crystal; space group; case; functional; result
ZrRuP; P31m; neutral P vacancy (next to 6 Ru and 3 Zr), 27-atom cell; DFT-r2SCAN; density of states within about 0.4 eV of the Fermi level 0.425 states/eV per atom
AsB₅P₇Sc₃; No. 6; -; DFT-PBEsol; "density of states within about 0.4 eV of the Fermi level 0.274 states/eV per atom; energy of mixing from Sc3B5As8 and Sc3B5P8 in the Pm structure 28.97 meV/atom"
Zn2Al5; C2/m; -; DFT (LDA); density of states within about 0.4 eV of the Fermi level 0.352 states/eV per atom
IrO₈Rh₃; No. 12; -; DFT-PBE; density of states within about 0.4 eV of the Fermi level 0.551 states/eV per atom